Simulation summary

PBE run on ZnIn2 (I4/mcm) finished: lattice constant a = 7.061 Å, lattice constant c = 5.601 Å, density = 7.016 g/cm³, mean distance to the nearest neighbour = 2.941 Å, shortest distance between two atoms = 2.801 Å